{"compound": "ferroelectric orthorhombic zirconia", "measured": "ZrO2 (baddeleyite, P21/c): formation enthalpy = -258.2 kcal/mol", "method": "LDA", "remark": "doubtful: it includes the strain energy of another functional's geometry", "formation energy [eV atom⁻¹]": -3.90}